First-principles data

Compound & Symmetry & Method & Real part of the dielectric function at 633 nm & Imaginary dielectric function ε_2(633 nm) \\
\hline
Ti₃NiIr₂In₂Al & Amm2 & r²SCAN & 3.3 & 28 \\